DFT results

formula	space group	case	theory	remark	result
w-aluminum nitride	-	(V<sub>Al</sub>–Ga<sub>Al</sub>) defect complex, charge -2, spin 1/2, about Cs symmetry, nucleus: N with 3 Al at 1.79 to 1.80 Å, 3.49 Å from the atom with the most spin	DD-PBE0 on HSE06 geometries	rough, as it's sensitive to the k-mesh	a<sub>iso</sub>(¹⁴N) 1.11 MHz; dipolar hyperfine coupling T of ¹⁴N (A∥ = A<sub>iso</sub> + 2T) 1.19 MHz
hexagonal boron nitride	-	(N<sub>B</sub>–Al<sub>B</sub>) defect complex, at the measured lattice, charge -1, spin 1/2, about C1 symmetry, nucleus: N with 2 B at 1.41 Å and 1 Al at 1.80 Å, 3.4 Å from the atom with the most spin	DD-PBE0 on HSE06 geometries	this charge is never the stable one; a lower, rearranged state exists	a<sub>iso</sub>(¹⁴N) 11.3 MHz; dipolar hyperfine coupling T of ¹⁴N (A∥ = A<sub>iso</sub> + 2T) 2.60 MHz; e²Qq/h (¹⁴N) -2.57 MHz; integrated spin magnetization in the atom's Voronoi volume 0.049 electrons
wurtzite gallium nitride	-	(H<sub>i</sub>–Mn<sub>Ga</sub>) defect complex, charge 0, spin 5/2, about C3v symmetry, nucleus: N with 1 H at 1.01 Å and 3 Ga at 1.95 Å, 2.92 Å from the atom with the most spin	DD-PBE0 on HSE06 geometries	-	a<sub>iso</sub>(¹⁴N) 2.27 MHz; dipolar hyperfine coupling T of ¹⁴N (A∥ = A<sub>iso</sub> + 2T) 0.75 MHz; e²Qq/h (¹⁴N) 1.68 MHz; integrated spin magnetization in the atom's Voronoi volume 0.047 electrons
beta-silicon nitride	-	Sc<sub>Si</sub> center, charge 0, spin 1/2, about Cs symmetry, nucleus: N with 2 Si at 1.74 Å and 1 Sc at 2.06 Å, with the most spin	PBEsol on HSE06 geometries	-	a<sub>iso</sub>(¹⁴N) 10.6 MHz; dipolar hyperfine coupling T of ¹⁴N (A∥ = A<sub>iso</sub> + 2T) 21.0 MHz; e²Qq/h (¹⁴N) 2.51 MHz; integrated spin magnetization in the atom's Voronoi volume 0.435 electrons
polar orthorhombic hafnium oxide	Pca2<sub>1</sub>	(N<sub>O</sub>–Al<sub>Hf</sub>) defect complex, charge +1, spin 1/2, on the O site with 3 Hf at a mean 2.10 Å, about C1 symmetry, nucleus: N with 1 O at 1.41 Å, 1 Al at 1.93 Å and 1 Hf at 2.34 Å, part of the defect and with the most spin	DD-PBE0 on HSE06 geometries	the electron may be partly the host's own	a<sub>iso</sub>(¹⁴N) 31.3 MHz; dipolar hyperfine coupling T of ¹⁴N (A∥ = A<sub>iso</sub> + 2T) 42.0 MHz; e²Qq/h (¹⁴N) -6.70 MHz; integrated spin magnetization in the atom's Voronoi volume 0.808 electrons
3C-silicon carbide	F-43m	(V<sub>Si</sub>–N<sub>C</sub>) defect complex, 3C polytype, charge -1, spin 1, about C3v symmetry, nucleus: N with 3 Si at 1.77 Å, part of the defect, 3.43 Å from the atom with the most spin	HSE	-	a<sub>iso</sub>(¹⁴N) -1.60 MHz; dipolar hyperfine coupling T of ¹⁴N (A∥ = A<sub>iso</sub> + 2T) -0.03 MHz; e²Qq/h (¹⁴N) -2.86 MHz; EFG asymmetry (V<sub>xx</sub> − V<sub>yy</sub>)/V<sub>zz</sub> 0.00; integrated spin magnetization in the atom's Voronoi volume 0.002 electrons; N<sub>s</sub>↑ − N<sub>s</sub>↓ in the atom's PAW sphere -0.001 electrons